Computed values

r2SCAN+rVV10 gives Ge₃Se₁₀Zn₄ (#122) a modulus of rigidity (G) of 23 GPa and an E of 58 GPa.